Crystal & Space group & Method & ρλ figure of merit for basal-plane transport [10⁻¹⁶ Ω m²] & ρλ along the c-axis [10⁻¹⁶ Ω m²] \\
\hline
tetragonal Pt2Al & No. 139 & rSCAN & 9.228 & 8.280 \\
tetragonal Ti2MoAu & No. 123 & r2SCAN & 9.818 & 12.28 \\